Calculations on the band of the Ga-O stretch of O bonded to Ga and Si (mixed with the Si-O stretch of O bonded to Ga and Si; 2 modes per cell) at the reacting site after the step O-H* + O-SiH2(NEt2)* → (O)2SiH2* + HNEt2 (earlier: SiH2(NEt2)2 binds at O-H and loses NEt2 as HNEt2) on a-InGaZnO₄ with 6.9 surface OH sites per nm² (1.2 nm² per periodic cell) with r2SCAN+rVV10 (remark: such values missed their lab check in r2SCAN+rVV10; one small patch, and a learned potential made the glass; the product may have lower forms) yield an ω_harm (intensity-weighted mean) of 544 cm⁻¹ and a ν̃_harm with H replaced by ²H of 509 cm⁻¹.